Calculated properties

The initial uptake of tetrakis(dimethylamido)hafnium after the inhibitor isopropanol (100 Pa; a layer with a one-molecule gap in each cell wherever it stays) on clean W(110) vs. a-Si3N4 bearing 4.3 NH2/nm² and 4.3 NH/nm² (10 Pa precursor partial pressure) was studied in transition-state theory on rev-vdW-DF2//r2SCAN+rVV10 (no better than guessing on published processes) (remark: this method missed its lab check on sticking probabilities; first steps on ideal surfaces, not a film's selectivity; one patch of a glass that a learned potential made; the slab has a lower form; this approach missed its lab check on selectivity; uptake on Si3N4 is rough; uptake on W(110) is rough), where its lg of the substrate-to-substrate uptake rate ratio, W(110) divided by Si3N4, T = 150 °C equals -11.2, its lg of the substrate-to-substrate uptake rate ratio, W(110) divided by Si3N4, T = 250 °C equals -9.1 and its lg of the substrate-to-substrate uptake rate ratio, W(110) divided by Si3N4, T = 350 °C equals -7.6.